[DD-PBE0 on HSE06 geometries] ferroelectric orthorhombic hafnium oxide, Si–Si complex (Si_Hf–Si_Hf), charge -1, spin 1/2, about C1 symmetry, nucleus: O with 1 Si at 1.67 Å and 2 Hf at 2.05 to 2.24 Å, 1.67 Å from the atom with the most spin (remark: this charge is never the stable one; the electron may be partly the host's own): ¹⁷O isotropic hyperfine coupling constant = -44.8 MHz, anisotropic ¹⁷O hyperfine coupling constant b (A∥ = a + 2b) = -7.40 MHz, atomic spin population (Voronoi partitioning) = 0.045 electrons